compound	method	remark	log10 k at 100 °C (high-pressure limit, k in cm³ molecule⁻¹ s⁻¹)	log10 k at 200 °C (high-pressure limit, k in cm³ molecule⁻¹ s⁻¹)	log10 k at 300 °C (high-pressure limit, k in cm³ molecule⁻¹ s⁻¹)	log10 k at 400 °C (high-pressure limit, k in cm³ molecule⁻¹ s⁻¹)
gas-phase reaction between VOCl$_{3}$ and N$_{2}$H$_{4}$ yielding the addition product V(NH$_{2}$NH)(OH)Cl$_{3}$	transition-state theory with Eckart tunneling on CCSD(T)//ωB97X-D3(BJ)	not checked against measurements; may be far slower at low pressure; its basis overbinds saddles with such heavy atoms, so the barrier is probably too low	-27.0	-24.6	-23.0	-21.7
vapor-phase conversion of RhH(CO)$_{4}$ and CH$_{3}$ into Rh(CO)$_{4}$ and CH$_{4}$ by an abstraction mechanism	transition-state theory with Eckart tunneling on PW6B95-D3(BJ)//ωB97X-D3(BJ)	not checked against measurements; overstated, as the saddle lies below the reactants	-12.1	-12.2	-12.2	-12.1
the gas-phase oxidative addition RhCl(CO)2 + SiH4 → RhH(SiH3)Cl(CO)2	transition-state theory with Eckart tunneling on PW6B95-D3(BJ)//ωB97X-D3(BJ)	the same calculation in ωB97M-V missed its lab check on rates; in ωB97M-V at 300 °C it's limited by collisions, so only an upper bound; a lower saddle may exist; overstated, as the saddle lies below the reactants; may be far slower at low pressure	-9.4	-9.3	-9.3	-9.5
homogeneous gas reaction in which WOF$_{4}$ and SiH$_{2}$Cl$_{2}$ swap ligands to yield WOClF$_{3}$ and SiH$_{2}$ClF	transition-state theory with Eckart tunneling on CCSD(T)//ωB97X-D3(BJ)	not checked against measurements; part of the path wasn't followed, so the barrier may be higher; its basis overbinds saddles with such heavy atoms, so the barrier is probably too low	-21.9	-20.3	-19.3	-18.5
gas-phase ligand exchange Ru(C2H5)Cp(CO)2 + SiCl4 → RuCpCl(CO)2 + SiCl3CH2CH3	transition-state theory with Eckart tunneling on PW6B95-D3(BJ)//ωB97X-D3(BJ)	not checked against measurements; part of the path wasn't followed, so the barrier may be higher	-34.3	-30.3	-27.7	-25.9
gas-phase silylation reaction Al(CH$_{3}$)$_{3}$ + SiHCl$_{3}$ → Al(SiCl$_{3}$)(CH$_{3}$)$_{2}$ + CH$_{4}$	transition-state theory with Eckart tunneling on CCSD(T)//ωB97X-D3(BJ)	not checked against measurements	-31.9	-28.3	-25.9	-24.2
gas-phase reaction between SnCl$_{2}$ and atomic H yielding SnCl and HCl by abstraction	transition-state theory with Eckart tunneling on PW6B95-D3(BJ)//ωB97X-D3(BJ)	overstated, as the saddle lies below the reactants	-9.0	-9.3	-9.4	-9.5
protolytic elimination of HCl from SiHCl$_{3}$ + CH$_{3}$CH(CH$_{3}$)OH to form SiHCl$_{2}$OCH(CH$_{3}$)$_{2}$ in the gas phase	transition-state theory with Eckart tunneling on PW6B95-D3(BJ)//ωB97X-D3(BJ)	the same calculation in ωB97M-V missed its lab check on rates	-21.4	-20.2	-19.4	-18.8